r²SCAN+rVV10 run on orthorhombic CaAg(010)/orthorhombic Cu3Sn(100) stack finished: ideal work of separation (W_sep) = 1.66 J/m2, shortest nearest-neighbour distance across the interface = 2.70 Å, V_CPD = -2.11 eV
r²SCAN+rVV10 run on film of Sn(100) on VC(001) (rock salt structure) finished: separation work = 0.98 J/m2, adhesion work (no more than twice the surface energy of the metal) = 0.98 J/m2, θ_c = 50 degrees, metal–substrate distance = 2.45 Å
r²SCAN+rVV10 run on monoclinic ScAl3N4(010) [wurtzite (11-20)]/orthorhombic Ca2SiO4(010) stack finished: ideal work of separation (W_sep) = 1.57 J/m2, shortest nearest-neighbour distance across the interface = 1.79 Å, interface dipole potential step ΔV = 1.02 eV
r²SCAN+rVV10 run on cubic HoTl(111)/cubic Ge(111) stack (remark: this method failed a lab check: work of separation) finished: ideal work of separation (W_sep) = 2.05 J/m2
r²SCAN+rVV10 run on P4/mbm V3B2(100) on P-3m1 Sb2Te(0001) finished: ideal work of separation (W_sep) = 2.33 J/m2, shortest nearest-neighbour distance across the interface = 2.24 Å, V_CPD = -0.75 eV
r²SCAN+rVV10 run on orthorhombic SrRuO3(100)/cubic Cu3VS4(110) stack (remark: this method failed a lab check: work of separation) finished: ideal work of separation (W_sep) = 1.13 J/m2
r²SCAN+rVV10 run on monoclinic Gd3BiO3(100)/cubic ThNiSn(110) stack finished: ideal work of separation (W_sep) = 1.38 J/m2, shortest nearest-neighbour distance across the interface = 2.23 Å, interface dipole potential step ΔV = -0.50 eV
r²SCAN+rVV10 run on orthorhombic Zn2SnO4(100) [spinel (110)]/tetragonal OsAl2(101) stack finished: ideal work of separation (W_sep) = 3.07 J/m2, shortest nearest-neighbour distance across the interface = 1.74 Å, interface dipole potential step ΔV = 0.31 eV
r²SCAN+rVV10 run on Pb(001) on Ta-ended TaN(0001) (ε-TaN structure) finished: separation work = 2.97 J/m2, adhesion work (no more than twice the surface energy of the metal) = 0.93 J/m2, θ_c = 0 degrees, metal–substrate distance = 2.08 Å
r²SCAN+rVV10 run on cubic ThN(110)/orthorhombic Bi2TeO5(100) stack (remark: this method failed a lab check: work of separation) finished: ideal work of separation (W_sep) = 3.52 J/m2
r²SCAN+rVV10 run on hexagonal TaS2(0001)/trigonal ZrSe2(0001) stack (remark: this method failed a lab check: work of separation) finished: ideal work of separation (W_sep) = 0.30 J/m2
r²SCAN+rVV10 run on cubic ZnSe(110)/tetragonal AlInAs2(100) [zincblende (110)] stack, coincidence cell 3 finished: ideal work of adhesion = 0.59 J/m2, smallest atom-to-atom distance between the two slabs = 2.39 Å, interfacial dipole shift = -0.09 eV